| Formula | Space group | Case | Method | Static permittivity entered in the AMSET transport calculation | Effective PO phonon energy ħω_PO [meV] |
|---|---|---|---|---|---|
| NaCaHgBi | F4̄3m | temperature: 300, carriers: holes, doping: 19 | phonons at Γ and the response to a field (r²SCAN+rVV10) | 41.3 | 12 |
| Sn₁₇Ge₆ | I4̄3m | temperature: 300, bands: hse06, carriers: holes, doping: 19 | phonons at Γ and the response to a field (r²SCAN) | 16.6 | 18 |
| LuAgMgTe3 | P63mc | temperature: 600, bands: hse06, carriers: electrons, doping: 19 | phonons at Γ and the response to a field (r²SCAN) | 12.7 | 19 |
| cinnabar (mercury(II) sulfide) | - | temperature: 600, bands: hse06, carriers: electrons, doping: 19 | phonons at Γ and the response to a field (r²SCAN) | 13.3 | 18 |
| zinc antimonite | P4₂/mbc | temperature: 900, bands: hse06, carriers: electrons, doping: 19 | phonons at Γ and the response to a field (r²SCAN) | 10.8 | 45 |
| LuCuO3 | Pnma | - | phonons at Γ and the response to a field (r²SCAN+U) | 16.5 | 44 |
| ordered GaGe₀.₇₅Si₀.₂₅O₂N | P2 | temperature: 300, bands: hse06, carriers: electrons, doping: 19 | phonons at Γ and the response to a field (r²SCAN) | 10.9 | 80 |
| GaAsSe | R3̄m | temperature: 600, bands: hse06, carriers: electrons, doping: 19 | phonons at Γ and the response to a field (r²SCAN+rVV10) | 9.9 | 26 |